Computed values

Ta2WCN2 (space group Amm2, #38)
functional: DFT (PBEsol)
length of lattice vector a: 2.855 Å
b-axis lattice constant: 8.783 Å
lattice parameter c: 5.059 Å
crystal density: 15.33 g/cc
mean NN distance: 2.199 Å
shortest N–neighbor distance in the first coordination shell: 2.204 Å

Nb3Mo5 (space group C2/m)
functional: PET-MAD-S 1.6 (machine-learned potential)
formation energy from the elements: 0.0 eV atom⁻¹